Simulation summary

## RbTlO (R3m)
HSE12s+SOC results
remark: without LO-TO splitting
highest zone-center phonon: 352 cm⁻¹

## CuPt-ordered InAlP2 (R3m), at 6 GPa
r2SCAN results
remark: without LO-TO splitting
highest zone-center phonon: 460 cm⁻¹

## Sn2PbSi (P-6m2, #187), cell parameters taken from Sn2GeSi
r2SCAN results
remark: without LO-TO splitting
highest zone-center phonon: 475 cm⁻¹

## KLiCdO2 (P3m1)
MACE-MPA-0 (machine-learned potential) results
remark: without LO-TO splitting
highest zone-center phonon: 474 cm⁻¹